DFT results

Compound  Space group  Theory  Mixing enthalpy with respect to Pbcn GeO2 and Pbcn TiO2 [meV/atom]
Ti3GeO8  P2, monoclinic  PET-MAD-S 1.6 (machine-learned potential)  8.476